Within PBEsol on HSE06 geometries, Au at a substitutional site complexed with C at a substitutional site in diamond cubic elemental silicon (charge 0, spin 1/2, about Cs symmetry, nucleus: Au with 1 C at 2.23 Å and 3 Si at 2.47 to 2.52 Å, part of the defect, 2.52 Å from the atom with the most spin) (remark: transition-metal guests' couplings missed their lab check; the orbital term is left out, and may be large) is found to have an isotropic part of the ¹⁹⁷Au hyperfine tensor of -15.3 MHz and an axial hyperfine constant b of the ¹⁹⁷Au nucleus (where A∥ = a + 2b) of 13.4 MHz.